At the DFT-r2SCAN level, the (10-14) surface of TiBeP [P63/mmc] (slab: large) shows an adsorption energy of Cl by r2SCAN of -2.20 eV, an adsorption energy of OH by r2SCAN of -1.96 eV and an adsorption energy of Cl less that of OH by r2SCAN of -0.24 eV. According to r2SCAN+rVV10, rhombohedral YCaSi₂Te₆ [R3, no. 146] has an energy of formation of -0.78 eV per atom. At the r2SCAN+rVV10 level, orthorhombic CuLu₂CsTeSe₃ [Cmc2₁, no. 36] shows a shear modulus of 28 GPa and a Young's modulus of 71 GPa. At the DFT-r2SCAN level, La4PdCu2Si3HCl [R3m] shows a net moment of 0.00 μB per atom.